Simulation summary

With PET-OMAD-S (machine-learned potential), we obtain for the hafnium rhodium arsenide HfRhAs in Pnma, No. 62 a shear modulus (Hill average) of 75.96 GPa, a Young's modulus (Hill average) of 200.5 GPa, a Poisson's ratio (Hill average) of 0.320, a longitudinal speed of sound in a polycrystal of 4.810 km/s, a transverse speed of sound in a polycrystal of 2.476 km/s and an elastic Debye temperature of 328.2 K.
With HSE06 hybrid DFT, we obtain for K3H2F in P-3m1 a shear modulus (Hill average) of 13.07 GPa, a Young's modulus (Hill average) of 31.85 GPa, an elastic constant C11 of 35.98 GPa, an elastic constant C12 of 9.81 GPa, an elastic constant C13 of 10.93 GPa and an elastic constant C33 of 34.64 GPa.